We ran LDA on YNaGe₂S₄ [P2/m] and found that its computed band gap is 0.8 eV.
We ran r²SCAN on VZn3 [P63/mmc] (on the lattice of VAu3) and found that its DOS within ~0.2 eV of E_F is 0.790 states/eV per atom and its max. atomic spin moment m_s is 2.552 Bohr magnetons.
We ran PET-OMat-S (machine-learned potential) on Mg3TeSe2 [Immm] (+2% biaxial strain in the (010) plane) and found that its energy difference ΔE with respect to the unstrained lattice is 6.105 meV per atom and its average of the two in-plane principal stresses (tension taken as positive) is 2.048 GPa.
When V₄CrCN₄ [I4mm] is calculated with r²SCAN (remark: doubtful), the total magnetic moment per atom is 0.1 Bohr magnetons per atom.
When AlNbO₄ [P2₁2₁2] (biaxial ε_∥ = -0.5%, (100) plane) is calculated with GW (G₀W₀@r2SCAN), the computed band gap is 3.9 eV.
When La₄NiO₈ [Cmmm] is calculated with GGA-PBEsol, the formation energy from the elements is -2.9 eV/atom.
When Ca2NiAu3Ga4 [P-4m2] (+3.6% biaxial strain in the (100) plane, other dimensions held) is calculated with HSE (remark: doubtful), the energy difference ΔE with respect to the unstrained lattice is 26.17 meV per atom.
When Co₄Cu₅Ni [P2/m] (in the unit cell of Co₄Pt₅Ni) is calculated with GGA-PBEsol, the DOS within ~0.2 eV of E_F is 1.260 states/eV per atom, the spin polarization near E_F is -72.39 % and the max. atomic spin moment m_s is 1.790 Bohr magnetons.
When Ca₂NiGa₃Al₄ [P4̄m2] is calculated with HSE, the formation energy from the elements is -0.4 eV/atom.
When ZnTe (+1.2% [110]/[001] shear strain) is calculated with MACE-MPA-0+D3(BJ) (machine-learned potential), the energy difference ΔE with respect to the unstrained lattice is 0.375 meV per atom and the shear stress is 0.351 GPa.
We ran MACE-MPA-0 (machine-learned potential) on MnGa₂Al₆ [P6̄2m] (uniaxial strain ε = -1% along [0001]) and found that its energy difference ΔE with respect to the unstrained lattice is 0.223 meV per atom and its uniaxial tensile stress (negative in compression) is -0.472 GPa.
We ran r2SCAN+rVV10 on W₃S₂ [I4/mmm] and found that its mass density is 12.34 g/cm^3, its mean nearest-neighbour (NN) spacing is 2.538 Å, its a-axis lattice constant is 2.913 Å, its c is 19.53 Å and its mean first-shell distance at the W site is 2.765 Å.